First-principles data

| compound | symmetry | system | theory | remark | result |
|---|---|---|---|---|---|
| TiAl3Cu12 | Fmm2 | +0.5% uniaxial strain along [100] | PBEsol | - | density of states within about 0.4 eV of the Fermi level 0.318 states/eV per atom; energy relative to the unstrained cell 0.182 meV/atom; uniaxial stress, positive in tension 1.148 GPa |
| CoPt$_{2}$Ni$_{5}$ | I4/mmm, no. 139 | - | PBEsol | - | volume 11.7 Å³ per atom |
| P4Se3 | R-3m | - | r²SCAN+D3(BJ) | - | density 4.327 g/cm³; mean distance to the nearest neighbour 2.464 Å; lattice constant a 3.535 Å; lattice constant c 76.77 Å; mean distance from the P site to its first shell of neighbours 2.485 Å |
| C$_{6}$Cl$_{2}$N$_{2}$S$_{4}$ | P2$_{1}$/c, no. 14 | (001) plane strained biaxially by +2.4% | rVV10 | doubtful | hole mass (harmonic mean over directions) 3.619 m_e |
| Ba$_{2}$UAg$_{2}$S$_{5}$ | C2/m, no. 12 | - | HSE06 | - | calculated band gap 1.87 eV |
| Cu$_{2}$AlGaTe$_{4}$ | Pc, no. 7 | - | r2SCAN | - | formation energy -0.39 eV per atom |
| FeIr2Ge | Fm-3m | - | LDA | - | formation energy 0.03 eV per atom |
| La$_{2}$TiN$_{2}$Se$_{2}$ | I4/mmm, no. 139 | - | HSE12s | - | calculated smallest direct gap 1.083 eV |